DFT results

When SnSrAs₂ (I-42d, #122) is calculated with HSE06+D3, the net magnetic moment is 0.00 μB per atom.